- In$_{2}$AgAsSe$_{2}$ [I-4m2], (100) surface, 4.3-Å-thick slab: HSE06 hybrid DFT computed smallest valence-to-conduction band gap at the same k-point 1.130 eV
- ordered ZrSe$_{1.5}$Te$_{0.5}$ [Cm]: HSE06+D3 computed smallest valence-to-conduction band gap at the same k-point 0.527 eV